First-principles data

Crystal; System; Theory; Remark; net Ru atom uptake per ALD cycle at 400 °C [atoms/nm²]
Ru thermal ALD on Ru(0001) with RuCl4 as the precursor and (CH3)2NNH2 as the co-reactant; doses: 10 Pa for 2 s then 100 Pa for 10 s, with 5 s purges; a mean-field microkinetic model on rev-vdW-DF2 (worse than guessing on published processes); "this model missed its lab check; by-products leave only because the model's crowding weakens their binding; unlimited, CVD-like growth from an endless supply of gas; the outcome rests on a by-product's vapour pressure, which is very unsure"; 37